{"formula": "methane", "sg": "C2/c, No. 15", "case": "pressurized to 6 GPa", "xc": "HISS", "calculated lowest direct bandgap [eV]": 10.75}
{"formula": "GaO2PS2", "sg": "P1, No. 1", "xc": "HSE06", "calculated lowest direct bandgap [eV]": 4.753}